Calculated properties

According to r2SCAN, a film, in (10-10) orientation, of lithium thallium titanium chloride (LiTl2TiCl6) (thickness t ≈ 12 Å (ordered-cell indices), Br substitution at the outermost Cl sites) has an electron affinity of 4.1 eV.
According to PBEsol, the (110) surface of vanadium tungsten nitride (V3W3N4) (P4mm) (d_slab = 6.1 Å) has a work function of 4.0 eV.
At the HSE06 level, Mg10LaPd2 (P-1) shows a density of states within about 0.4 eV of the Fermi level of 0.433 states/eV per atom.
According to r2SCAN, the (100) surface of intermetallic MoIr8 (I4/mmm) (d_slab = 16.3 Å) has a density of states within about 0.2 eV of the Fermi level of 0.884 states/eV per atom.